Computed values

Calculations on the electron-induced heterolytic cleavage F$_{3}$NO → NF$_{3}$⁺ + O⁻ in the gas phase with PBE0-D3(BJ)//ωB97X-D3(BJ) (remark: not checked against measurements) yield a reaction threshold energy from thermochemistry at 0 K of 13.91 eV. With ωB97M-V without VV10//ωB97X-D3(BJ), we obtain for gaseous SiMe3F (name: fluorotrimethylsilane) (remark: not checked against measurements) a mean static electronic polarizability ⟨α⟩ of 9.45 Å³. With HSE06 ΔSCF, we obtain for an Al atom (bonded to 3 O at 1.75 to 1.85 Å and 1 N at 1.88 Å; 3.6 Å from the defect's centre; 0.8 Å into the amorphous Al2O3 from the interface at the N face (000-1) of Al0.25Ga0.75N) at an O vacancy (charge 0; 2.9 Å into the amorphous Al2O3 from the interface at the N face (000-1) of Al0.25Ga0.75N) in a stack of Al2O3 on Al0.25Ga0.75N(0001) (remark: atoms' shifts narrowly missed their lab check; one small model of the interface; the glass has partly ordered; the frozen core made Al's shifts 12% off in test molecules) an Al 2p core-level shift relative to the same atom in the defect-free structure of 0.10 eV. With r2SCAN-D4//ωB97X-D3(BJ), we obtain for the gas-phase EI fragmentation pathway FeCl$_{2}$(CO) + e⁻ → FeCl(CO) + Cl⁺ + 2e⁻ (remark: not checked against measurements) a reaction threshold energy from thermochemistry at 0 K of 16.39 eV. With r2SCAN, we obtain for an O atom (bonded to 1 In, 1 Ga and 1 Zn; 2.70 Å from the defect) at an O vacancy holding two H (charge 0; as two H on metals; the missing O was bonded to 3 In and 1 Zn; nearest metals In at 1.8 Å, Zn at 2.0 Å, In at 2.2 Å, In at 2.6 Å and Ga at 3.5 Å) in amorphous InGaZnO4 (remark: not checked against measurements; a learned potential made the glass; includes a lasting rearrangement of the glass; with the core hole its sign may differ) an initial-state O 1s core-level binding energy shift relative to the O average in the defect-free film of -0.21 eV and a ΔE$_{B}$(O 1s, initial state) with respect to the same site in the defect-free cell of -0.14 eV. With transition-state theory on HSE06-D3(BJ)//r2SCAN+rVV10, we obtain for the reaction [C2F3O2]* + HfCl4 → Cl* + [C2F3O2]HfCl3 at a full inhibitor layer of CF3COOH (bound by CF3COOH + OH* → C2O2F3* + H2O; 3.4 per nm²), less one molecule per cell, on a-SiO$_{2}$ (4.1 OH/nm²) (in-plane cell area 1.45 nm², pressure of the gas 10 Pa) (remark: not checked against measurements; one patch of a glass that a learned potential made; the slab has a lower form; with estimated vibrations) a log10 of the site-normalised net rate (s⁻¹) at 150 °C, parallel reactions not considered of -6.4, a log10 of the site-normalised net rate (s⁻¹) at 250 °C, parallel reactions not considered of -5.3 and a log10 of the site-normalised net rate (s⁻¹) at 350 °C, parallel reactions not considered of -4.6. Calculations on a complex of interstitial Fe and interstitial H in diamond cubic Si in Fd-3m, cubic (M$_{tot}$ = 3 μ_B at q = +2, M$_{tot}$ = 2 μ_B at q = +1, metastable state at q = +2) with HSE06 (remark: such energies were too low in their lab check) yield a vertical emission energy for radiative electron capture at charge state +2 of 0.81 eV and a vertical excitation energy from the VBM to the defect level, initial charge state +2 of 0.33 eV. Calculations on the reaction Si-C + H2 → Si-H + H-C of one molecule with one Si-C bond in H-free a-SiO_xC_y with 9 at.% C (cell composition Si$_{42}$C$_{10}$O$_{64}$) (at one 1.98 Å bond picked for a low transition state and for a low product, with the attacked Si bonded to 3 O and 1 C, and the leaving C to 4 Si at angles of 108°, 108° and 120° to the bond) with PBE0-D3(BJ) on r2SCAN+rVV10 geometries (remark: barely checked against measurements; the glass is a bond-switching model; other bonds change too; probably about 0.2 eV too low, to judge by coupled cluster on molecules) yield a barrier height ΔE‡ relative to the infinitely separated molecule and glass of 1.68 eV and an E$_{act}$ with respect to the molecule's most favorable state next to the bond of 1.83 eV.